First-principles data

We ran hybrid DFT (HSE06) on the point defect Mo_Te^{×} (site 2 of 4) in hexagonal W2TiMoTe8 (P-6m2, no. 187) (36-site supercell, all Δμ = 0 relative to the elemental phases) (remark: doubtful: it includes the strain energy of another functional's geometry) and found that its formation enthalpy is 4.10 eV.
When tetragonal Ti4WGe3 (I4/mcm, no. 140) is calculated with PET-OMAD-S (machine-learned potential), the ΔEf is -0.64 eV per atom.
We ran DFT (PBEsol) on a (101)-oriented tetragonal Zr5Ag surface (P4/mmm, no. 123) (slab thickness = 9.2 Å) and found that its E_surf is 1.86 J m⁻².
When the point defect Sb_Mg (site 1 of 3) in monoclinic K2Mg3SiP4 (C2, no. 5) (1/9 substitution) is calculated with DFT (r2SCAN), the lattice parameter a is 5.968 Å, the cell parameter along the b axis is 13.86 Å, the cell parameter along the c axis is 6.047 Å, the mean dopant–neighbour distance over the 4 closest atoms is 2.639 Å and the atomic volume change ΔΩ/Ω0 is 3.013 %.
We ran PET-OMAD-S (machine-learned potential) on CdZnPbGeAs4 (I-4) and found that its ΔEf is 0.01 eV per atom.
We ran DFT (PBEsol) on tetragonal MgBeSi2P4 (I-4, no. 82) and found that its G_Hill is 45.73 GPa, its Hill Young's modulus EH is 116.5 GPa, its c11 is 128.8 GPa, its c12 is 61.06 GPa, its c13 is 66.26 GPa and its c33 is 128.9 GPa.
We ran r2SCAN+D3(BJ) on a (001)-oriented orthorhombic Pd6CuAl2 surface (Fmmm, no. 69) (slab thickness = 6.1 Å) and found that its E_surf is 2.11 J m⁻².
We ran HISS on SrWO4 (P2/c) and found that its computed minimum direct energy gap is 5.760 eV.
When the point defect V_Ga^{×} in monoclinic CsGaS3 (P2_1/c, no. 14) (simulation box of 40 atoms) is calculated with hybrid DFT (HSE06), the avg. 1NN radial relaxation around the defect (+ outward, − inward) is -0.091 Å and the maximum host-atom displacement is 1.488 Å.
We ran hybrid DFT (HSE06) on the (110) surface of Ru2Pt2NiAl5 (P4/mmm) (4.3 Å film) and found that its vacuum work function is 4.92 eV.
We ran DFT (r2SCAN) on monoclinic Ca4H3F5 (Pm, no. 6) and found that its energy of mixing ΔE_mix (reference states: CaF2 and CaH2, both in space group Pnma) is 20.64 meV per atom.
When V substituting for Cd in Ag2CdSiS4 (Pmn21) (1 in 4) is calculated with DFT (PBEsol), the M_tot per cell is 3 μ_B and the highest spin magnetic moment among all atomic sites is 2.280 μ_B.
When a neutral Ag vacancy (next to 8 Ag and 4 Al) in Ag3Al (C2/c) (32-atom cell) is calculated with r2SCAN+D4, the DOS within ~0.4 eV of EF is 0.287 states/eV per atom.
When orthorhombic Rh2B (Pnnm, no. 58) is calculated with hybrid DFT (HSE06), the computed band gap is 0.00 eV.
We ran MS-B86bl on trigonal Ti6Bi2N (P-3m1, no. 164) and found that its DOS within ~0.4 eV of EF is 0.995 states/eV per atom.
We ran DFT (r2SCAN) on orthorhombic Ag2In3Bi (Fmm2, no. 42) and found that its lattice parameter a is 5.806 Å, its cell parameter along the b axis is 9.818 Å and its cell parameter along the c axis is 9.999 Å.
We ran hybrid DFT (HSE06) on the point defect Bi_Sn (site 6 of 6) in orthorhombic Si7GeSn6 (Imm2, no. 44) (1/12 substitution) (remark: doubtful: it includes the strain energy of another functional's geometry) and found that its substitution energy is 1.21 eV.
We ran hybrid DFT (HSE06) on the point defect V_Ca^{×} (20-fold site) in monoclinic Ca3Cu7Ga2 (C2/m, no. 12) (simulation box of 36 atoms) and found that its DOS within ~0.4 eV of EF is 0.368 states/eV per atom.
When hexagonal ordered Hf2In0.5Ga0.5N (P-6m2, no. 187) is calculated with DFT (r2SCAN), the lattice parameter a is 3.221 Å, the cell parameter along the c axis is 14.30 Å, the mass density is 11.98 g/cm³, the average nearest-neighbor distance is 2.426 Å and the closest atom–atom distance is 2.243 Å.
We ran rMS-RPBEl on the point defect Ge_Al (next to 3 P and 1 Sb) in rhombohedral ordered AlP0.2As0.2Sb0.6 (R3m, no. 160) (1/20 substitution) (remark: doubtful: the moment doesn't fit the electron count, so bands are partly filled on this k-mesh) and found that its M_tot per cell is 0.556 μ_B and its highest spin magnetic moment among all atomic sites is 0.086 μ_B.
We ran DFT (r2SCAN) on orthorhombic Li2AuSn2 (Fddd, no. 70) and found that its lattice parameter a is 6.447 Å, its cell parameter along the b axis is 6.477 Å and its cell parameter along the c axis is 19.88 Å.
We ran hybrid DFT (HSE06) on rhombohedral Ta4Mo3 (R3m, no. 160) (remark: doubtful: it includes the strain energy of another functional's geometry) and found that its ΔEf is -0.11 eV per atom.
When trigonal PdNi (P3m1, no. 156) is calculated with DFT (PBEsol), the c12 is 165.1 GPa, the c13 is 139.6 GPa, the c33 is 342.8 GPa, the c44 is 60.66 GPa, the highest spin magnetic moment among all atomic sites is 0.818 μ_B and the Poisson's ratio (Voigt–Reuss–Hill average) is 0.339.
When a (110)-oriented monoclinic Pd8SnSb2 surface (C2/m, no. 12) (slab thickness = 7.8 Å) is calculated with BEEF-vdW, the vacuum work function is 4.75 eV.
We ran DFT (PBEsol) on a thin (100)-oriented layer of Mg4PdAl (ca. 10 Å thick, outermost magnesium exchanged for indium) and found that its vacuum work function is 4.07 eV.
When the (11-20) surface of KUF6 (R-3) (3.8 Å film) is calculated with DFT (PBEsol), the highest spin magnetic moment among all atomic sites is 0.837 μ_B.
We ran DFT (PBEsol) on tetragonal ordered Mg0.5Zn0.5Se (I-42d, no. 122) (remark: without LO-TO splitting) and found that its highest Γ-point phonon frequency is 291 1/cm.
We ran hybrid DFT (HSE06) on rhombohedral Li4OsH6 (R-3c, no. 167) and found that its computed largest gap near EF is 4.025 eV and its computed electronic gap between occupied and empty levels is 4.025 eV.
We ran DFT (r2SCAN) on SnSi5Ge8 (Cm) and found that its mean interatomic distance between tin and its 4 nearest neighbouring atoms is 2.586 Å and its mean interatomic distance between silicon and its 4 nearest neighbouring atoms is 2.418 Å.
We ran WC on a (110)-oriented orthorhombic Rb2Ni3S4 surface (Fmmm, no. 69) (slab thickness = 5.0 Å) (remark: doubtful: the gap is so narrow that the bands may be crossed or inverted) and found that its computed band gap is 0.02 eV.
We ran PBEsol+D3 on a nanosheet of In2S2Se and found that its ionization potential (IP) is 6.46 eV.
We ran hybrid DFT (HSE06) on the point defect Pt_Ag (next to 8 Ag, 2 Al and 2 In) in tetragonal ordered Ag3In0.5Al0.5 (P4/mmm, no. 123) (1/24 substitution) and found that its substitution energy is -1.06 eV.